Simulation summary

| Formula | System | Functional | Remark | Quadrupole coupling C_Q of ¹⁷O [MHz] |
|---|---|---|---|---|
| non-crystalline In-Ga oxide of metal composition In:Ga = 1:2 | O atom (bonded to 2 In and 2 Ga; to 1 In and 2 Ga without the defect; 3.28 Å from the defect) at an O vacancy holding one H (charge -1; as H on metal; the missing O was bonded to 2 In and 1 Ga; nearest metals In at 1.9 Å, In at 1.9 Å, Ga at 1.9 Å, In at 3.3 Å and Ga at 3.5 Å) | HSE06 on r2SCAN geometries | such values missed their lab check; a learned potential made the glass; metals trap two of the electrons, and in HSE06 such forms are almost never as stable as charge +1 | 4.07 |
| amorphous oxide with a metal composition of In:Ga:Zn = 10:1:1 | O atom (bonded to 3 In and 1 Zn; 2.46 Å from the defect) at an O vacancy (charge +2; the missing O was bonded to 3 In and 1 Zn; nearest metals In at 2.0 Å, Zn at 2.2 Å, In at 2.2 Å, In at 2.9 Å and Zn at 3.1 Å) | LAK on r2SCAN geometries | such values missed their lab check; a learned potential made the glass; includes a lasting rearrangement of the glass | 3.19 |
| amorphous oxide with a metal composition of In:Ga:Zn = 3:1:2 | O atom (bonded to 3 In and 1 Zn; 3.47 Å from the defect) at interstitial H (charge -1; as a hydroxyl; nearest metals Zn at 2.6 Å, In at 2.8 Å, Ga at 2.8 Å, In at 2.8 Å and Zn at 2.9 Å) | LAK on r2SCAN geometries | such values missed their lab check; a learned potential made the glass; it may ionize in a larger cell; metals trap two of the electrons, and in HSE06 such forms are almost never as stable as charge +1 | 3.75 |
| non-crystalline In-Zn oxide of metal composition In:Zn = 5:1 | O atom (bonded to 2 In and 2 Zn at 2.08 to 2.36 Å), sample 3, generated by quenching, no defect introduced | r2SCAN with semicore states | such values missed their lab check; a learned potential made the glass | -2.87 |